DFT results

Crystal  System  Theory  Length of the newly formed Si-N bond in the product [Å]
β-Si3N4(0001) substrate with reactive-site densities of 6.0 NH2/nm² and 6.0 NH/nm²  reaction N-H* + N-SiHCl2* → (N)2SiHCl* + HCl (later ligand exchange; following N-H* + SiHCl3 → N-SiHCl2* + HCl; the grafted Si is bonded to one NH of the surface), 1.50 nm² cell  r2SCAN+rVV10  1.80